Calculated properties

crystal, case, method, remark, Al 2p3/2 chemical shift referenced to the substrate's own Al 2p3/2 line [eV], "Al 2p3/2 CLS in the initial-state approximation, relative to the substrate peak [eV]", final-state contribution to the Al 2p3/2 core-level shift relative to the substrate peak [eV]
bare amorphous Al2O3, "surface Al atom (bonded to 5 O; 2.5 Å below the adsorbate-free surface's top heavy atom) beside reacted InMe3 (split into C2H6In (on O) and CH3 (on Al)), coverage 0.90 per nm²", r²SCAN ΔSCF on r²SCAN+rVV10 geometries, "its lab check passed, but had no case like this; one small patch, and a learned potential made the glass; other products may be lower", 0.53, 0.41, 0.12